First-principles data

r²SCAN+rVV10 run on Ru(0001) (clean surface), reaction Ru(EtCp)2 → C14H17Ru* + H* (by C-H scission; Ru(EtCp)2 = bis(ethylcyclopentadienyl)ruthenium) at a full inhibitor layer of butylamine (bound by BuNH2 → C4H10N* + ½ H2; 2.5 per nm²), less one molecule per cell,, in-plane cell area 1.57 nm² (remark: not checked against measurements; a higher saddle may lie on the way; an unconfirmed saddle; the inhibitors move aside, over an unknown barrier) finished: transition-state energy relative to the separated reactants = -1.33 eV, barrier height measured from the adsorbed state = 0.24 eV, transition-state destabilization by the inhibitor (positive if raised), inhibited minus uninhibited surface at their respective best sites = 0.96 eV
r²SCAN run on amorphous InGaZnO4 generated with a cooling rate of 270 K/ps, O atom (bonded to 2 In, 1 Ga and 1 Zn at 1.85 to 2.36 Å), sample 7, generated by quenching, no defect introduced (remark: such values missed their lab check; a learned potential made the glass; the sign means little, as η is near 1) finished: C_Q (e²qQ/h) of ¹⁷O = 2.52 MHz, quadrupolar asymmetry parameter η_Q = 0.96
rev-vdW-DF2 run on Ti(NH)I2* dissociation into TiI2* and NH* on the N/Ti-terminated TiN(100) surface (remark: this method missed its lab check; the saddle has no imaginary mode on a rigid slab) finished: E_TS − E_IS, with the adsorbed reactant as initial state = 2.61 eV
r²SCAN+rVV10 run on an antiparallel bilayer of SnS2 on ZrS2 in AbC BaC stacking, sites lettered from the bottom, anions in capitals, strained to a common lattice (remark: not checked against measurements) finished: E_v(Γ) vs. top-surface vacuum level = -6.816 eV, VBM weight on layer 1 from the bottom = 100 %, VBM weight on layer 2 from the bottom = 0.00 %, M-valley conduction band edge E_c relative to the vacuum level on the upper side = -5.396 eV, fraction of the CBM probability density in layer 1 from the bottom = 77 %, fraction of the CBM probability density in layer 2 from the bottom = 23 %